Calculated properties

[DFT-r2SCAN] 4H-SiC [P6₃mc, #186], Cᵢ, 4H polytype, charge -1, Cs symmetry, local vibrational mode: the 4th highest of 4, in a phonon gap (remark: its lab check passed, but had no case like this): harmonic wavenumber ν̃ = 661 1/cm, harmonic wavenumber ν̃ with the defect's carbon-12 atom replaced by carbon-13 = 654 1/cm
[rev-vdW-DF2] α-quartz SiO2(10-10) with 7.6 vicinal silanols per nm², band of the torsion of OH bonded to Si (mixed with the motion of the slab's own bonds; skeletal bend at Si bonded to four O; 5 modes per cell), 1.3 nm² cell (remark: such values missed their lab check in r2SCAN+rVV10; less sure, as it couples to atoms that were held): intensity-weighted band centre (harmonic) = 791 1/cm
[DFT-PBEsol] β-Si₃N₄(0001) with surface densities of 6.0 nm⁻² for NH₂ and 6.0 nm⁻² for NH, band of the bend of NH bonded to two Si (mixed with the torsion of NH2 bonded to Si; the 4th highest in wavenumber of 4 such; one mode per cell) at the reacting site before the step N-HfCl3* + NH3 → N-HfCl2(NH2)* + HCl (earlier: HfCl4 binds at N-H and loses Cl as HCl), simulation cell of 1.5 nm² (remark: such values missed their lab check in r2SCAN+rVV10): band position (harmonic approximation) = 688 1/cm
[PBEsol at r2SCAN's lattice] wurtzite ZnO [P63mc], N on O's site next to interstitial H, charge 0, Cs symmetry, local vibrational mode: the 3rd highest of 3, a bend or wag of H across its bond to N: harmonic wavenumber ν̃ = 730 1/cm
[HSE06 at r2SCAN's lattice] cubic Y₂O₃ [Ia3̄, #206], Al_Y–Si_Y, charge -1, C1 symmetry, local vibrational mode: the 3rd highest of 5 found about its light atoms, mainly a stretch of O-Al (remark: its lab check passed, but had no case like this; the structure may be metastable in r2SCAN): harmonic wavenumber ν̃ = 666 1/cm
[r2SCAN+rVV10] GaN(0001) with 0.75 ML NH₂ and 0.25 ML NH₃ on the top-layer Ga atoms, band of the rock of NH3 bonded to Ga (mixed with the rock of NH2 bonded to Ga; wag of NH2 bonded to Ga; the lower in wavenumber of 2 such; 5 modes per cell), simulation cell of 1.0 nm² (remark: the slab has an unscreened polarization field): intensity-weighted band centre (harmonic) = 884 1/cm, ω_harm (D in place of H) = 657 1/cm
[rev-vdW-DF2] otherwise H-terminated Si(001)-2×1, band of the symmetric Si-H stretch of SiH2 bonded to Cl and Ge (one mode per cell) at the reacting site after the step SiH2Cl2(g) → SiH2Cl* + Cl* (at the two atoms of one dimer (bare Si and bare Ge)), simulation cell of 2.4 nm² (remark: the product may have lower forms): band position (harmonic approximation) = 2122 1/cm
[HSE06 at r2SCAN's lattice] cubic diamond (C), B_C–Hᵢ, charge 0, C1 but nearly Cs symmetry, local vibrational mode: the 3rd highest of 3: harmonic wavenumber ν̃ = 1410 1/cm
[ωB97X-D3(BJ)] gaseous N2F2⁻, doublet, in loosely held pieces, anion of: difluorodiazene: harmonic vibrational wavenumber (mode 1 of 6, in increasing order) = 84 1/cm, harmonic vibrational wavenumber (mode 2 of 6, in increasing order) = 115 1/cm, harmonic vibrational wavenumber (mode 3 of 6, in increasing order) = 117 1/cm, harmonic vibrational wavenumber (mode 4 of 6, in increasing order) = 297 1/cm, harmonic vibrational wavenumber (mode 5 of 6, in increasing order) = 315 1/cm, harmonic vibrational wavenumber (mode 6 of 6, in increasing order) = 2329 1/cm
[ωB97X-D3(BJ)] gaseous GaFI, name: fluoroiodogallium: harmonic vibrational wavenumber (mode 1 of 3, in increasing order) = 120 1/cm, harmonic vibrational wavenumber (mode 2 of 3, in increasing order) = 245 1/cm, harmonic vibrational wavenumber (mode 3 of 3, in increasing order) = 656 1/cm
[rev-vdW-DF2] (101̄0) surface of AlN with one NH₂ group bonded to each outermost aluminum and one hydrogen atom to each outermost nitrogen, band of the bend of NH bonded to three Al (the 2nd highest in wavenumber of 3 such; one mode per cell) at the reacting site after the step N-H* + HfCl4 → N-HfCl3* + HCl, simulation cell of 0.9 nm² (remark: the product may have lower forms): band position (harmonic approximation) = 999 1/cm
[ωB97X-D3(BJ)] gaseous TaOF⁻, doublet, anion of: fluorooxotantalum: harmonic vibrational wavenumber (mode 1 of 3, in increasing order) = 142 1/cm, harmonic vibrational wavenumber (mode 2 of 3, in increasing order) = 557 1/cm, harmonic vibrational wavenumber (mode 3 of 3, in increasing order) = 957 1/cm
[DFT-r2SCAN] monoclinic HfO₂ [P2₁/c, #14], Ca_Hf–Si_Hf, charge -2, C1 symmetry, local vibrational mode: the 2nd highest of 2 (remark: its lab check passed, but had no case like this; the structure may be metastable in r2SCAN): harmonic wavenumber ν̃ = 871 1/cm, harmonic frequency with the defect's ²⁸Si replaced by ³⁰Si = 865 1/cm
[PBEsol at r2SCAN's lattice] α-Al₂O₃ [R3̄c, #167], Hᵢ–Hᵢ, charge +2, C1 symmetry, local vibrational mode: the highest of 6, mainly a stretch of O-H (remark: rough, as the stretch pulls hard on its neighbours): harmonic wavenumber ν̃ = 3002 1/cm
[ωB97X-D3(BJ)] gaseous IrHCl2⁺, quartet, cation of: dichlorohydridoiridium: harmonic vibrational wavenumber (mode 1 of 6, in increasing order) = 50 1/cm, harmonic vibrational wavenumber (mode 2 of 6, in increasing order) = 103 1/cm, harmonic vibrational wavenumber (mode 3 of 6, in increasing order) = 467 1/cm, harmonic vibrational wavenumber (mode 4 of 6, in increasing order) = 489 1/cm, harmonic vibrational wavenumber (mode 5 of 6, in increasing order) = 642 1/cm, harmonic vibrational wavenumber (mode 6 of 6, in increasing order) = 2418 1/cm
[RPBE at r2SCAN's lattice] c-In₂O₃, Ga_In–Oᵢ, charge 0, C1 symmetry, local vibrational mode: the only one, mainly a stretch of O-O (remark: its lab check passed, but had no case like this): harmonic wavenumber ν̃ = 880 1/cm
[r2SCAN+rVV10] hydroxylated monoclinic ZrO2(-111), with 4.5 bridging OH per nm², band of the O-H stretch of OH bonded to two Zr (the lower in wavenumber of 2 such; one mode per cell) at the reacting site after the step O-H* + MoO2Cl2 → O-MoO2Cl* + HCl, 1.3 nm² cell (remark: such values missed their lab check in r2SCAN+rVV10; the product may have lower forms): band position (harmonic approximation) = 3780 1/cm, anharmonic frequency (Morse estimate) = 3595 1/cm, ω_harm (D in place of H) = 2751 1/cm
[ωB97X-D3(BJ)] gaseous RuBr3⁺, triplet, cation of: ruthenium tribromide (remark: a ground state's spin is unsure): harmonic vibrational wavenumber (mode 1 of 6, in increasing order) = 31 1/cm, harmonic vibrational wavenumber (mode 2 of 6, in increasing order) = 75 1/cm, harmonic vibrational wavenumber (mode 3 of 6, in increasing order) = 76 1/cm, harmonic vibrational wavenumber (mode 4 of 6, in increasing order) = 300 1/cm, harmonic vibrational wavenumber (mode 5 of 6, in increasing order) = 371 1/cm, harmonic vibrational wavenumber (mode 6 of 6, in increasing order) = 371 1/cm
[ωB97X-D3(BJ)] gaseous La(SH)⁺, doublet, cation of: (sulfanyl)lanthanum: harmonic vibrational wavenumber (mode 1 of 3, in increasing order) = 349 1/cm, harmonic vibrational wavenumber (mode 2 of 3, in increasing order) = 377 1/cm, harmonic vibrational wavenumber (mode 3 of 3, in increasing order) = 2700 1/cm
[rev-vdW-DF2] otherwise H-covered Ge(001)-2×1, band of the umbrella of SiH3 bonded to Ge (2 modes per cell) at the reacting site after the step Si2H6(g) → SiH3* + SiH3* (at the two atoms of one dimer (bare Ge and bare Ge)), 2.6 nm² cell (remark: the product may have lower forms): intensity-weighted band centre (harmonic) = 820 1/cm
[HSE06 at r2SCAN's lattice] monoclinic Ga₂O₃, Hᵢ–Oᵢ, charge -1, C1 but nearly Cs symmetry, local vibrational mode: the 2nd highest of 5, a bend or wag of H across its bond to O: harmonic wavenumber ν̃ = 1141 1/cm
[RPBE at r2SCAN's lattice] InGaZnO₄ [P2/m, #10], Zn_Ga–Hᵢ, Ga and Zn ordered in rows, charge 0, Cs symmetry, local vibrational mode: the 2nd highest of 3, a bend or wag of H across its bond to O: harmonic wavenumber ν̃ = 862 1/cm
[HSE06 at r2SCAN's lattice] BN [F-43m], vacancy of B next to interstitial H, charge 0, C3v symmetry, local vibrational mode: the only one, mainly a stretch of N-H: harmonic wavenumber ν̃ = 3337 1/cm
[ωB97X-D3(BJ)] gaseous VH2⁻, quintet, anion of: vanadium dihydride: harmonic vibrational wavenumber (mode 1 of 4, in increasing order) = 255 1/cm, harmonic vibrational wavenumber (mode 2 of 4, in increasing order) = 255 1/cm, harmonic vibrational wavenumber (mode 3 of 4, in increasing order) = 1182 1/cm, harmonic vibrational wavenumber (mode 4 of 4, in increasing order) = 1311 1/cm
[ωB97X-D3(BJ)] gaseous NH2Br⁺, doublet, cation of: bromoamine: harmonic vibrational wavenumber (mode 1 of 6, in increasing order) = 529 1/cm, harmonic vibrational wavenumber (mode 2 of 6, in increasing order) = 846 1/cm, harmonic vibrational wavenumber (mode 3 of 6, in increasing order) = 1022 1/cm, harmonic vibrational wavenumber (mode 4 of 6, in increasing order) = 1578 1/cm, harmonic vibrational wavenumber (mode 5 of 6, in increasing order) = 3472 1/cm, harmonic vibrational wavenumber (mode 6 of 6, in increasing order) = 3612 1/cm
[DFT-PBEsol] hydroxylated tetragonal SrTiO3(001), SrO-ended, with 3.3 OH that bridge two Sr and 3.3 lattice OH per nm², band of the skeletal bend at OH bonded to two Sr and Ti (mixed with the skeletal bend at OH bonded to two Sr; 3 modes per cell), simulation cell of 1.2 nm² (remark: such values missed their lab check in r2SCAN+rVV10; the real surface's full reconstruction is left out; less sure, as it couples to atoms that were held): intensity-weighted band centre (harmonic) = 488 1/cm
[r2SCAN+rVV10] hydroxylated MgO(111), with 13.1 bridging OH per nm², gain peak (mostly the O-H stretch of weakly hydrogen-bonded OH bonded to three Mg) in the infrared difference spectrum (after less before, reacting groups only, field normal to the surface, 20 cm-1 line width) of the step O-H* + HfCl4 → O-HfCl3* + HCl, simulation cell of 0.9 nm² (remark: such values missed their lab check in r2SCAN+rVV10; the product may have lower forms): band position (harmonic approximation) = 3723 1/cm